DFT results

r²SCAN+rVV10 predicts that the reaction [C5H8N]* + Ru(EtCp)2 → EtCp* + [C5H8N]Ru(EtCp)* (Ru(EtCp)2 = bis(ethylcyclopentadienyl)ruthenium) at a full inhibitor layer of pentanenitrile (bound by BuCN → C5H8N* + ½ H2; 2.8 per nm²), less one molecule per cell, on pristine TiN(100) (1.78 nm² surface unit cell) (remark: not checked against measurements; from a constrained structure, not a true saddle; its electronic state is in doubt; the constraint may raise the top) has a saddle-point energy relative to the isolated reactants of 1.66 eV and a ΔE‡ (from the adsorbed state) of 3.07 eV.
optB88-vdW//r²SCAN+rVV10 predicts that the reaction HfCp2Me2 → C12H15Hf* + H* (by C-H scission; HfCp2Me2 = bis(cyclopentadienyl)dimethylhafnium) at a full inhibitor layer of bis(dimethylamino)dimethylsilane (bound by SiMe2(NMe2)2 → SiC6H17N2* + ½ H2; 1.9 per nm²), less one molecule per cell, on bare ruthenium(0001) (1.57 nm² surface unit cell) (remark: not checked against measurements) has a saddle-point energy relative to the isolated reactants of -0.78 eV, a ΔE‡ (from the adsorbed state) of 0.44 eV, a ΔETS, inhibited minus uninhibited surface, each at its best site of 0.19 eV and a reaction energy from the separated reactants to the adsorbed products of -1.55 eV.